## GeS2 (P42/nmc), sheet, 2 layers
PBEsol+D3 results
ionization potential: 5.62 eV

## Cu2GeSe3 (Cc), (010) surface, 11.8 Å film
PBEsol results
ionization potential: 4.90 eV

## MgO (Fm-3m), (110) surface, 8.9 Å film
r2SCAN results
ionization potential: 4.84 eV
experiment: MgO (Fm-3m): ionisation energy = 6.7 eV (MIES)

## beta-silicon nitride(0001) slab, d$_{slab}$ = 5.9 Å
HSE06 results
ionization potential: 7.01 eV

## CrOBr, sheet
PBEsol results
ionization potential: 5.12 eV

## ScGeBiTe4, neutral Bi-on-Sc antisite in a sheet, 28-atom cell
PBEsol results
remark: doubtful
ionization potential: 5.61 eV

## Sb$_4$Se$_3$Te$_3$, ultrathin sheet
HSEsol results
remark: doubtful
ionization potential: 5.33 eV

## orthorhombic CdHgZnTe$_3$(010) slab (Imm2, No. 44), d$_{slab}$ = 9.0 Å
PBEsol results
ionization potential: 5.07 eV